DD-PBE0 on HSE06 geometries predicts that a substitutional Fe atom (FeSi) in Si (charge +1, spin 3/2, about Cs symmetry, nucleus: Fe with 4 Si at 2.36 to 2.43 Å, part of the defect and with the most spin) (remark: not fully relaxed; may be spin-contaminated; not a gapped ground state in this method; sensitive to the k-mesh) has a ∫(ρ↑ − ρ↓) dV over the atom's Voronoi cell of 2.622 electrons.
PBEsol on HSE06 geometries predicts that interstitial Co in 4H-SiC [P63mc] (4H polytype, charge 0, spin 1/2, about Cs symmetry, nucleus: Si with 4 C at 1.87 to 1.99 Å and 1 Co at 2.22 Å, 2.22 Å from the atom with the most spin, mean of 2 alike) (remark: this charge is never the stable one) has a ∫(ρ↑ − ρ↓) dV over the atom's Voronoi cell of 0.018 electrons.
r2SCAN on HSE06 geometries predicts that a F-on-O substitution (FO) in monoclinic HfO2 [P2_1/c, No. 14] (charge 0, spin 1/2, on the O site with 3 Hf at a mean 2.08 Å, about C1 symmetry, nucleus: Hf with 7 O at 2.07 to 2.25 Å, 3.2 Å from the atom with the most spin) has a ∫(ρ↑ − ρ↓) dV over the atom's Voronoi cell of 0.149 electrons.